Computed values

The (11-20) surface of titanium tantalum carbide TiTaC₂ [R-3m, #166] (7.7 Å thick film) was studied in GGA-PBEsol, where its mean nearest-neighbour (NN) spacing equals 2.114 Å, its vertical distance between the film's topmost and bottommost nuclei equals 6.179 Å and its smallest interatomic separation equals 2.038 Å.

A (001) film of Ta2NbGe6 (about 14 Å thick ({0001} on the underlying hexagonal axes), with W for the outermost Ta) was studied in GGA-PBE, where its mean nearest-neighbour (NN) spacing equals 2.600 Å, its vertical height h between the lowest and highest atoms equals 11.75 Å and its substituent–host nearest-neighbor distance in the film equals 2.499 Å.

Within GGA-PBE, the (1 0 0) surface of iridium nickel germanide IrNiGe₂ [Pmn2₁, #31] (7.3 Å thick film) is found to have a mean nearest-neighbour (NN) spacing of 2.401 Å, a vertical distance between the film's topmost and bottommost nuclei of 5.601 Å and a smallest interatomic separation of 2.357 Å.

Within GGA-PBE, the (10-10) surface of hafnium tantalum oxide HfTa₂O₆ [P-3m1, #164] (9.4 Å thick film) is found to have a mean nearest-neighbour (NN) spacing of 2.028 Å, a vertical distance between the film's topmost and bottommost nuclei of 9.014 Å and a smallest interatomic separation of 1.914 Å.

The (11-20) surface of CaGe2 [P63mc] (6.0 Å film) was studied in GGA-PBEsol, where its mean nearest-neighbour (NN) spacing equals 2.633 Å, its vertical distance between the film's topmost and bottommost nuclei equals 4.456 Å and its smallest interatomic separation equals 2.464 Å.

The (1 0 0) surface of silver titanium sulfide Ag₄TiS₄ [I-42m, #121] (5.9 Å thick film) was studied in GGA-PBEsol, where its mean nearest-neighbour (NN) spacing equals 2.343 Å, its vertical distance between the film's topmost and bottommost nuclei equals 6.508 Å and its smallest interatomic separation equals 2.261 Å.

Within GGA-PBE, the (0001) surface of hcp Co [P63/mmc] (10.1 Å film) is found to have a mean nearest-neighbour (NN) spacing of 2.440 Å, a vertical distance between the film's topmost and bottommost nuclei of 7.972 Å and a smallest interatomic separation of 2.428 Å.

tetragonal scheelite bismuth vanadate (0 0 1) (5.8 Å thick film) was studied in r²SCAN, where its mean nearest-neighbour (NN) spacing equals 1.816 Å, its vertical distance between the film's topmost and bottommost nuclei equals 4.566 Å and its smallest interatomic separation equals 1.657 Å.